First-principles data

[rev-vdW-DF2 with spin-orbit coupling] 5-layer stack of H-MoTe2 in AbA BcB CaC BcB CaC stacking, sites lettered from the bottom, anions in capitals (remark: not checked against measurements): E_C − E_vac,top at 0.63 of the Γ→K path = -4.189 eV, fraction of the CBM state localized on layer 1 from the bottom = 20 %, fraction of the CBM state localized on layer 2 from the bottom = 31 %, fraction of the CBM state localized on layer 3 from the bottom = 24 %, fraction of the CBM state localized on layer 4 from the bottom = 20 %, fraction of the CBM state localized on layer 5 from the bottom = 6 %